DFT results

* rutile GeO2 (P42/mnm) with Ta on 4.17% of the Ge sites (1.5×10²¹ cm⁻³), periodic array of neutral dopants, at the undoped r2SCAN lattice, no spin-orbit coupling: TASK on r2SCAN geometries (remark: not checked against measurements) atom-projected weight of Ta at the conduction band edge E_C 2.7 %, conduction-band-edge spin splitting ΔE_c (minority − majority) 0.009 eV
* InGaZnO4 (R3m) with Ta on 11.1% of the Zn sites (1.4×10²¹ cm⁻³), crystal with Ga and Zn in separate layers, periodic array of neutral dopants, at the undoped r2SCAN lattice, site symmetry m, no spin-orbit coupling: LAK on r2SCAN geometries (remark: not checked against measurements; another form is close in energy, and other methods may prefer it) atom-projected weight of Ta at the conduction band edge E_C 1.0 %, conduction-band-edge spin splitting ΔE_c (minority − majority) 0.029 eV